Computed values

CaAl2As2O7 (R-3c), (0001) slab
functional: r2SCAN meta-GGA
surface energy: 0.84 J/m²